formula; symmetry; functional; result
CdOI₂; Pc; r2SCAN+rVV10; formation energy -0.67 eV/atom
NbAu₂BaS₄; P1; r2SCAN meta-GGA; magnetic moment 0.00 μB/atom